We ran DFT (PBE) on Hf2ZrSiO8 in I-4 (remark: doubtful: it includes the strain energy of another functional's geometry) and found that its HfSiO4–HfZrO4 mixing energy (I41/a endmembers as reference) is -6.267 meV atom⁻¹.